ideal β-cristobalite BeF2: calculated and measured properties

### Cohesive energy
| source | value | notes |
|---|---|---|
| r2SCAN meta-GGA | 5.33 eV/atom | calculated |
| r2SCAN+rVV10 | 5.37 eV/atom | calculated |
| measured | 359.4 kcal/mol, or 5.195 eV per atom | β-cristobalite |

### Formation energy
| source | value | notes |
|---|---|---|
| r2SCAN+rVV10 | -3.485 eV/atom | calculated |
| HSE06 hybrid DFT | -3.412 eV/atom | calculated |
| r2SCAN meta-GGA | -3.481 eV/atom | calculated |
| measured | -242 kcal/mol, or -3.5 eV/atom | formation enthalpy, β-cristobalite type, 298 K |